NH/α-cristobalite SiO<sub>2</sub>(101), surface groups: 2.4 OSiMe3 nm⁻² + 2.4 OH nm⁻² (associative (non-dissociative) adsorption at 0.61 nm⁻²) was studied in rev-vdW-DF2//r2SCAN+rVV10 (remark: not checked against measurements; one of several forms of this termination; at best metastable, as a reacted form is lower in r2SCAN+rVV10), where its adsorption energy, negative when adsorption is favourable equals -0.41 eV.

Within r2SCAN+rVV10, [AlMe2Cl]2 adsorbed on hydroxylated α-Al2O3(0001), with 15.3 bridging OH per nm² (associative (non-dissociative) adsorption at 0.73 nm⁻²) (remark: not checked against measurements; partly dissociated, with a bond stretched by over 18%) is found to have an adsorption energy, negative when adsorption is favourable of -1.60 eV.

Within r2SCAN+rVV10, EtSH adsorbed on aminated monoclinic HfO2(001), with 3.8 bridging NH2 and 3.8 bridging OH per nm² (associative (non-dissociative) adsorption at 0.95 nm⁻²) (remark: not checked against measurements; the surface is metastable, as it has a lower form) is found to have an adsorption energy, negative when adsorption is favourable of -0.72 eV.

Within CCSD(T)-corrected RPA+rSE//r2SCAN+rVV10, SiCl4 adsorbed on Si(100)-(2×1), with one Br on each dimer atom (coverage 0.85 per nm², intact) (remark: not checked against measurements) is found to have an adsorption energy, negative when adsorption is favourable of -0.31 eV.